Simulation summary

Within DFT (PBEsol), trigonal Ca3 Fe2 O9 Pb1 (space group P$\bar{3}$m1, #164) (using the Ba$_{3}$Fe$_{2}$PbO$_{9}$ cell parameters) is found to have a density of states within about 0.4 eV of the Fermi level of 0.275 states/eV per atom, a spin polarisation near the Fermi level of -32.95 % and a largest spin moment on one atom of 2.463 μB.